At the TASK on r²SCAN+rVV10 geometries level, the short-circuited W(110)/Pca2_1-Hf$_{0.5}$Zr$_{0.5}$O$_2$(001)/W(110) heterostructure (8 cation planes thick, ordered alloy, bcc W strained to fit the film, abrupt single-domain model, polarization counted from cubic fluorite, with Al in place of all the outermost cations and 1/2 O removed for each outermost cation at its top interface, at the top electrode) (remark: the same calculation in r2SCAN+rVV10 missed its lab check; includes any change in the interface's bonding) shows a change in the electron barrier on polarization switching (pointing away from the electrode minus toward it) of 1.10 eV.
At the RPBE on r²SCAN+rVV10 geometries level, a short-circuited capacitor of tetragonal P4mm BaTiO$_3$(001) with Ru-terminated RuAl(001) electrodes (17 cation planes thick, ending in TiO2, CsCl-type RuAl strained to fit the film, abrupt single-domain model) (remark: the same calculation in r2SCAN+rVV10 missed its lab check; the electrode is strained by up to 5.9%; carriers spilled into the film in r2SCAN+rVV10, so barriers and fields reflect a pinned band edge, not the interface; includes any change in the interface's bonding) shows a change in the electron barrier on polarization switching (pointing away from the electrode minus toward it) of 0.64 eV.
At the PBEsol with a finer k-mesh on r²SCAN+rVV10 geometries level, a wurtzite Al$_{0.67}$Sc$_{0.33}$N(0001) capacitor with short-circuited Al(111) electrodes (8 cation planes thick, ordered alloy with zigzag chains of the rarer cation, fcc Al strained to fit the film, abrupt single-domain model, with 2/3 N added for each outermost cation at its top interface, at the bottom electrode) (remark: the same calculation in r2SCAN+rVV10 missed its lab check; an electrode reconstructed; includes any change in the interface's bonding) shows a change in the electron barrier on polarization switching (pointing away from the electrode minus toward it) of -0.07 eV.
According to PBEsol on r²SCAN+rVV10 geometries, a short-circuited SrRuO$_3$/PbTiO$_3$/SrRuO$_3$ (001) capacitor with a tetragonal P4mm film and SrO-terminated electrodes (25 cation planes thick, ending in TiO2, cubic perovskite SrRuO3 strained to fit the film, abrupt single-domain model) (remark: the same calculation in r2SCAN+rVV10 missed its lab check; sensitive to spin; carriers spilled into the film in r2SCAN+rVV10, so barriers and fields reflect a pinned band edge, not the interface; includes any change in the interface's bonding) has a change in the electron barrier on polarization switching (pointing away from the electrode minus toward it) of 1.67 eV.